Calculated properties

Within DFT-LDA, tetragonal BaCuSn (P4/nmm, no. 129) is found to have a density of states within about 0.2 eV of the Fermi energy of 0.616 states/eV per atom.

The C_i^0 defect in triclinic CuN3C3H4Cl (P-1, no. 2) (24 atoms per supercell) was studied in HSE06+D3(BJ) (remark: doubtful), where its calculated largest Eg near the Fermi energy equals 1.857 eV.

The (11-20) surface of PdNiF6 (R-3) (7.4 Å film) was studied in HSE06 hybrid DFT, where its net magnetic moment μ equals 0.25 μ_B/atom.

Within r2SCAN meta-GGA, rhombohedral Hf8C5N3 (R-3m, no. 166) is found to have a density of states within about 0.4 eV of the Fermi energy of 0.191 states/eV per atom.